Calculated properties

| formula | symmetry | method | remark | enthalpy of formation [eV/atom] | lab value |
|---|---|---|---|---|---|
| AuIn | P63/mmc | OFR2 | - | -0.27 | AuIn (phase not stated): formation enthalpy = -10.8 kcal/mol, or -0.234 eV/atom (298.15 K) |
| Sr2Ca2Pb2P2BiSb | Cm | AM05 | doubtful: it includes the strain energy of another functional's geometry | -0.64 | - |
| tetragonal RbCl₂F | #123 | LDA | - | -1.61 | - |
| Ag2Hg4B2Se3S5 | P1 | r2SCAN | - | -0.26 | - |
| trigonal YLaAl₂Si₂ | #164 | TM | - | -0.69 | - |
| Cd2ScIn3O8 | R-3m | PBEsol | - | -1.83 | - |
| defect chalcopyrite CdGa2S4 | I-4 | r2SCAN | - | -0.87 | - |
| orthorhombic ordered CdSe₀.₇₅Te₀.₂₅ | #25 | PBEsol | - | -0.51 | - |
| tetragonal Hf₂MoRu | #123 | HSE06 | doubtful: it includes the strain energy of another functional's geometry | -0.43 | - |
| monoclinic PtNiO₄ | #10 | vdW-DF-cx | - | -0.69 | - |
| tetragonal LaY₂Au₂Zn | #107 | r2SCAN | - | -0.71 | - |
| orthorhombic Ca₂ZnAs₂ | #36 | r²SCAN+D3(BJ) | doubtful: it includes the strain energy of another functional's geometry | -1.18 | - |
| monoclinic ZnCd₂HgS₃Se | #6 | HSE06 | - | -0.66 | - |
| orthorhombic MoNiAl | #74 | LDA | doubtful: it includes the strain energy of another functional's geometry | -0.38 | - |
| tetragonal Ga₂CO | #122 | PBEsol | - | -0.61 | - |
| NaNCO | Cmcm | rVV10 | - | -0.32 | - |
| cubic Zn₄Si | #229 | HSE06 | - | 0.33 | - |
| tetragonal BaCuPF | #129 | optPBE-vdW | - | -1.89 | - |
| rhombohedral Mg₃HgSe₂Te₂ | #160 | HSE06 | - | -1.00 | - |
| hexagonal CaAuAs | #189 | HSE06 | doubtful: it includes the strain energy of another functional's geometry | -0.89 | - |
| In5AlN4As2 | P3m1 | LDA | doubtful: it includes the strain energy of another functional's geometry | -0.07 | - |
| trigonal InAl₂P₂Sb | #156 | PET-OMAD-S (machine-learned potential) | - | -0.26 | - |
| tetragonal LiZrIn₆ | #123 | LDA | - | -0.24 | - |
| tetragonal SrMg₂Al₂ | #139 | HSE06 | - | -0.01 | - |